{"formula": "hydroxylated (-111) facet of m-HfO2 bearing 2.3 terminal and 2.3 bridging OH groups plus 2.3 adsorbed H2O per nm²", "case": "C atom (bonded to H and 2 C; one of 5 alike) of intact adsorbed aniline, surface concentration Γ = 0.76 nm⁻²", "xc": "r2SCAN ΔSCF on r2SCAN+rVV10 geometries", "remark": "not checked against measurements", "core-electron binding-energy shift of C 1s relative to C bonded to H and 2 C in aniline vapour, averaged over 5 such atoms [eV]": -0.07, "initial-state part of the C 1s shift (relative to C bonded to H and 2 C in gaseous aniline, a mean over 5 such atoms) [eV]": 0.94, "final-state (screening) part of the C 1s shift (relative to C bonded to H and 2 C in gaseous aniline, a mean over 5 such atoms) [eV]": -1.01}